Computed values

Within LDA, Bi₂Sb₂Se₃STe₂ in #6 is found to have an atomic volume of 28 Å³/atom.